Simulation summary

DFT (PBEsol) run on SnC in P6₃mc, neutral tin-site vacancy (site 2 of 2), (0001)-oriented, in-plane biaxial strain of +0.8%, supercell size 32 atoms finished: mean outward shift of the defect site's first shell of neighbours = 0.233 Å, largest shift of a host atom = 0.250 Å
PBE+D3(BJ) run on SnHfSe₄ in P3̄m1, neutral hafnium on the tin site, supercell of 24 atoms finished: mean outward shift of the defect site's first shell of neighbours = -0.032 Å, largest shift of a host atom = 0.040 Å